Compound & Symmetry & Functional & Reflectance dip wavelength [nm] & dip reflectance [%] \\
\hline
TiTaGaC & P6$_{3}$mc & r2SCAN & 520 & 45 \\
MoFe$_{2}$Ni & I$\bar{4}$m2 & r2SCAN & 600 & 57 \\
ZrPt$_{2}$Cu$_{2}$ & C2/m & r2SCAN & 400 & 47 \\
ScRh$_{3}$ & I4/mmm & r2SCAN & 400 & 55 \\